DFT results

Within transition-state theory on rev-vdW-DF2//r2SCAN+rVV10, the reaction O-H* + Ge2H6 → O-GeH3* + GeH4 on amorphous HfO2 surface bearing 6.7 OH groups per nm² (in-plane cell area 1.19 nm², pressure of the gas 10 Pa) (remark: this method missed its lab check on sticking probabilities; a higher saddle may lie on the way; an approximate top, which may be no true saddle; one patch of a glass that a learned potential made) is found to have a Arrhenius activation energy of the reaction from the adsorbed state (250 °C) of 0.95 eV, a log10 of the rate constant of the reaction from the adsorbed state in s⁻¹ (250 °C) of 1.8, a log10 of the reverse rate constant in s⁻¹ (250 °C) of 3.3 and a log10 of the reaction probability per collision (250 °C) of -9.9.
The reaction Hf(MeCp)2Me2 → C14H19Hf* + H* (by C-H scission; Hf(MeCp)2Me2 = dimethylbis(methylcyclopentadienyl)hafnium) at a full inhibitor layer of butanethiol (bound by BuSH → C4H9S* + ½ H2; 6.1 per nm²) on Cu(111) (clean surface) (in-plane cell area 1.48 nm², pressure of the gas 10 Pa) was studied in transition-state theory on r2SCAN+rVV10 (remark: not checked against measurements; a surface atom is drawn up, over an unknown barrier; from a constrained structure, not a true saddle; with estimated vibrations), where its Arrhenius activation energy of the reaction from the adsorbed state (250 °C) equals 3.99 eV, its log10 of the prefactor of the reaction from the adsorbed state in s⁻¹ (250 °C) equals 14.1, its log10 of the rate constant of the reaction from the adsorbed state in s⁻¹ (250 °C) equals -24.4 and its log10 of the reaction probability per collision (250 °C) equals -39.4.
Within transition-state theory on ωB97M-V//r2SCAN+rVV10, the reaction O-H* + Ru(tmm)(CO)3 → O-Ru(CO)3(tmm·H)* (Ru(tmm)(CO)3 = tricarbonyl(trimethylenemethane)ruthenium) at a full inhibitor layer of 1,3-diisopropylimidazol-2-ylidene (bound by IiPr + H* → C9H17N2*; 0.7 per nm²) on amorphous SiO2 surface bearing 4.1 OH groups per nm² (in-plane cell area 1.45 nm², pressure of the gas 10 Pa) (remark: not checked against measurements; one patch of a glass that a learned potential made; the slab has a lower form; with estimated vibrations) is found to have a Arrhenius activation energy of the reaction from the adsorbed state (250 °C) of 1.19 eV, a log10 of the rate constant of the reaction from the adsorbed state in s⁻¹ (250 °C) of 1.2, a log10 of the reverse rate constant in s⁻¹ (250 °C) of 0.1 and a log10 of the forward rate per site in s⁻¹, ignoring the reverse reaction (250 °C) of -6.4.
The reaction [C3H7O]* + MoO2Cl2 → Cl* + [C3H7O]MoO2Cl at a full inhibitor layer of isopropanol (bound by iPrOH → C3H7O* + ½ H2; 5.0 per nm²) on clean (100) surface of TiN (in-plane cell area 1.78 nm², pressure of the gas 10 Pa) was studied in transition-state theory on r2SCAN+rVV10 (remark: not checked against measurements; from a constrained structure, not a true saddle; its electronic state is in doubt; the adsorbed precursor is ionized, so this holds only at about one per cell; the products lie above the transition state; the top may be a constrained point on the way into the layer; with estimated vibrations), where its Arrhenius activation energy of the reaction from the adsorbed state (400 °C) equals 0.84 eV, its log10 of the prefactor of the reaction from the adsorbed state in s⁻¹ (400 °C) equals 10.9 and its log10 of the rate constant of the reaction from the adsorbed state in s⁻¹ (400 °C) equals 4.6.
The reaction [C4H9S]* + HfCl4 → Cl* + [C4H9S]HfCl3 at a full inhibitor layer of butanethiol (bound by BuSH → C4H9S* + ½ H2; 5.3 per nm²) on W(110) with a (2×1) array of threefold-coordinated O adatoms at a coverage of 0.5 ML (in-plane cell area 1.70 nm², pressure of the gas 10 Pa) was studied in transition-state theory on r2SCAN+rVV10 (remark: not checked against measurements; from a constrained structure, not a true saddle; with estimated vibrations), where its Arrhenius activation energy of the reaction from the adsorbed state (250 °C) equals 4.40 eV, its log10 of the prefactor of the reaction from the adsorbed state in s⁻¹ (250 °C) equals 12.4, its log10 of the rate constant of the reaction from the adsorbed state in s⁻¹ (250 °C) equals -30.0 and its log10 of the reaction probability per collision (250 °C) equals -43.7.